DFT results

Q: What does N12 give for the (110) surface of TaB2 [I41/amd] (11.2 Å film)?
A: The work function is 3.97 eV.
Experimentally, TaB2 (P6/mmm) has a work function of 4.09 eV (298 K).